MoAlB MAB phase (space group Cmcm) by vdW-DF2 => density of states within about 0.2 eV of the Fermi level 0.234 states/eV per atom
Ba2SrCd2 (space group P-3m1) by r2SCAN+D4 => density of states within about 0.2 eV of the Fermi level 1.119 states/eV per atom
HfSnO4 (space group C2/c), +1.5% biaxial strain in the (100) plane, other dimensions held by DFT-r2SCAN => lowest optical phonon at the zone centre (negative if imaginary) 99.10 cm⁻¹, mean electronic relative permittivity 4.564, long-wavelength refractive index (mean over directions) 2.136
Cu₂CdGeS₂Se₂ (space group C2) by DFT-r2SCAN => lattice constant a 12.09 Å, lattice constant b 5.627 Å, lattice constant c 5.640 Å, density 5.190 g/cm³, mean distance to the nearest neighbour 2.336 Å, β of the conventional cell 117.0 °
Cs₂AgPbF₆ (space group Fm3̄m) by DFT-r2SCAN => lowest optical phonon at the zone centre (negative if imaginary) 61.66 cm⁻¹
Sc₃InO (space group Pm3̄m) by PET-OMAD-S (machine-learned potential) => shear modulus (Hill average) 60.30 GPa, Young's modulus (Hill average) 150.7 GPa, elastic constant C11 175.4 GPa, elastic constant C12 62.94 GPa, elastic constant C44 63.18 GPa, Poisson's ratio (Hill average) 0.250
Pt6CdAg3 (space group Pm) by DFT-PBEsol => density of states within about 0.4 eV of the Fermi level 0.705 states/eV per atom, shear modulus (Hill average) 65.31 GPa, Young's modulus (Hill average) 177.5 GPa, highest zone-centre vibration of the computed cell 213.0 cm⁻¹, energy of mixing from Pt3Ag2 and Pt3Cd2 in the R-3m structure -21.51 meV/atom, Poisson's ratio (Hill average) 0.359
LuTiGa (space group P4/nmm) by MACE-MPA-0 (machine-learned potential) (remark: doubtful: it relaxed to a cell whose proportions differ from the given one's by over 8%) => bulk modulus 83 GPa